First-principles data

Crystal	Case	Method	Remark	Result
clean (0001)-oriented α-Al$_2$O$_3$ surface	surface Al atom (bonded to 3 O, and to N of the adsorbate; 0.3 Å above the adsorbate-free surface's top heavy atom) beside intact adsorbed aniline, coverage 0.73 per nm²	HSE06 ΔSCF on r²SCAN+rVV10 geometries	its calibration, in a metal, may not carry over	E$_B$(Al 2p3/2) (adsorbate-free surface E$_{vac}$ = 0, calibrated to one experimental line) 78.36 eV
clean RuAl(110)	surface Al atom (bonded to 6 Ru and 3 Al, and to C of the adsorbate; level with the adsorbate-free surface's top heavy atom) beside reacted CF (split into C (on Al and Ru) and F (on Al and Ru)), coverage 1.00 per nm²	r²SCAN ΔSCF on r²SCAN+rVV10 geometries	its lab check passed, but had no case like this; its calibration, in a metal, may not carry over; other products may be lower	Al 2p3/2 binding energy (referenced to the Fermi level, calibrated to one measured line) 72.15 eV
clean AlN(10-10)	surface Al atom (bonded to 3 N, and to S of the adsorbate; 0.1 Å above the adsorbate-free surface's top heavy atom) beside reacted H2S (split into SH (on Al) and H (on N)), coverage 1.08 per nm²	HSE06 ΔSCF on r²SCAN+rVV10 geometries	its lab check passed, but had no case like this; its calibration, in a metal, may not carry over; other products may be lower	E$_B$(Al 2p3/2) (adsorbate-free surface E$_{vac}$ = 0, calibrated to one experimental line) 77.95 eV
clean NiAl(110)	Al atom (bonded to 3 C, and to 2 Ni and Al of the surface) of intact adsorbed AlEt3, coverage 1.08 per nm²	PBEsol ΔSCF on r²SCAN+rVV10 geometries	its lab check passed, but had no case like this; its calibration, in a metal, may not carry over	Al 2p3/2 binding energy (referenced to the Fermi level, calibrated to one measured line) 72.31 eV